Computed values

Compound & System & Method & Remark & Result \\
\hline
Mo interstitial inside the layer of free-standing monolayer 2H-MoSe₂ & - & hybrid DFT (HSE06) & the same atoms are lower as another defect; may be a broken-symmetry spin state; such sites, shapes and spins missed their lab check & net spin moment (charge -1) 1 μB; net spin moment (charge -2) 0.0 μB \\
Na + Sc system (two neutral atoms in free space) & lowest electronic state found, unrestricted calculation & scalar-relativistic ωB97M-V & unlike r2SCAN's & net number of unpaired spins (0.125 Å apart) 0.00; net number of unpaired spins (0.15 Å apart) 0.00; net number of unpaired spins (0.2 Å apart) 2; net number of unpaired spins (1 Å apart) 2; net number of unpaired spins (1.1 Å apart) 2; net number of unpaired spins (1.2 Å apart) 2 \\
bare Si(100), with buckled dimers (p(2×2)) & C atom (bonded to 2 H, N and C; one of 2 alike) of intact adsorbed SiH3(NEt2), coverage 0.85 per nm² & HSE06 ΔSCF on r2SCAN+rVV10 geometries & its lab check passed, but had no case like this; at best metastable, as a reacted form is lower & core-level C 1s binding energy (from the vacuum level of the adsorbate-free surface, calibrated to one measured line) 291.00 eV \\
amorphous Ga2O3 & Ga atom (bonded to 5 O; to 4 O without the defect; 2.53 Å from the defect) at interstitial H (charge -1; as a hydroxyl; nearest metals Ga at 2.4 Å, Ga at 2.5 Å, Ga at 2.5 Å, Ga at 2.6 Å and Ga at 2.7 Å) & DFT (r2SCAN) & such values missed their lab check; a learned potential made the glass; metals trap two of the electrons, and in HSE06 such forms are almost never as stable as charge +1; includes a lasting rearrangement of the glass & quadrupole coupling C_Q of ⁷¹Ga 13.1 MHz; field-gradient asymmetry η 0.37 \\
free-standing rs-ZnO(100) (bulk space group Fm-3m, thickness of 4 cation layers) & unpassivated & r2SCAN+rVV10 & not checked against measurements & mean cation Bader charge in cation layer 1 (counted from the surface, mean of both faces) 1.30 e; mean cation Bader charge in cation layer 2 (counted from the surface, mean of both faces) 1.31 e \\
methylated amorphous SiO2 (a model of SiOCH), with 2.8 Si-CH3 and 1.4 OH per nm² & reaction O-H* + HfCp(NMe2)3 → O-Hf(NMe2)3* + CpH (HfCp(NMe2)3 = (cyclopentadienyl)tris(dimethylamido)hafnium), 1.45 nm² cell, gas at 10 Pa & transition-state theory on optB88-vdW//r2SCAN+rVV10 & r2SCAN+rVV10 missed its lab check on sticking probabilities; one patch of a glass that a learned potential made; the slab may have a lower form; with estimated vibrations & log10 of the rate constant of the reaction from the adsorbed state in s⁻¹ (250 °C) 3.1 \\
(2×2)-O_fcc/Ir(111) at θ_O = 0.25 & surface Ir atom (bonded to 9 Ir, and to O of the adsorbate; 1.2 Å below the adsorbate-free surface's top heavy atom; one of 2 alike) beside intact adsorbed CF3COOH, adsorption density 0.98 nm⁻² & RPBE ΔSCF on r2SCAN+rVV10 geometries & its lab check passed, but had no case like this; at best metastable, as a reacted form is lower; a bond of the surface opens & core-level Ir 4f7/2 binding energy (from the Fermi level, calibrated to one measured line) 60.70 eV; core-level Ir 4f7/2 binding-energy shift (relative to the substrate's own line) -0.11 eV \\
Lu- and Nb-codoped o-HfO₂ (Pca2₁), Lu at 3.12% and Nb at 3.12% of the cation sublattice & stress-free, one Hf₃₀LuNbO₆₄ SQS, monodomain, 1 = long axis, 3 = polarization direction with fluorite as the nonpolar reference & DFT (PBEsol) & not checked against measurements & piezoelectric constant d33 -1.9 pm/V; piezoelectric constant d31 -2.9 pm/V; piezoelectric constant d32 -1.9 pm/V; piezoelectric constant d15 -2.6 pm/V; piezoelectric constant d24 7.9 pm/V; piezoelectric constant d33,f of a clamped film (along c) -3.46 pm/V \\
reaction Ru(C6H6)(tmm)(g) + 10 HCOOH(g) → Ru(s) + 20 CO(g) + 16 H2(g) & tmm: trimethylenemethane & rev-vdW-DF2 & this method missed its lab check, putting depositions too far uphill & electronic reaction energy 23.10 eV; reaction free energy with each gas at 1 bar (200 °C) 2.32 eV; reaction free energy with each gas at 1 bar (300 °C) -1.14 eV; reaction free energy with each gas at 1 bar (400 °C) -4.63 eV \\
heavily tellurium-doped 3C-SiC (F-43m) with 0.926% carbon-site substitution (4.5×10²⁰ cm⁻³) & periodically repeated neutral dopants, lattice constants fixed at the undoped r2SCAN values, no SOC & TASK on r2SCAN geometries & not checked against measurements & shift on doping of the lowest level into which the conduction band edge splits -0.372 eV; spectral weight of the lowest level into which the conduction band edge splits 31 %; shift on doping of the second-lowest level into which the conduction band edge splits 0.005 eV; spectral weight of the second-lowest level into which the conduction band edge splits 66 % \\
gas-phase dissociative ionization e⁻ + Ir(C5Me5)(CO) → Ir(CO)⁺ + C5Me5 + 2 e⁻ & - & PBE0-D3(BJ)//ωB97X-D3(BJ) & not checked against measurements; a ground state's spin is unsure & thermochemical threshold energy at 0 K 11.87 eV \\
barium-doped ZrO₂, monoclinic P21/c polymorph, 6.25% cation-site substitution, 3.12% of O sites vacant as compensation & +2% biaxial strain relative to the polar phase's (111) plane, lowest-energy orientation for this phase, one Zr₃₀Ba₂O₆₂ SQS cell & DFT (LDA) & not checked against measurements & computed band gap (counting any defect levels) 3.71 eV \\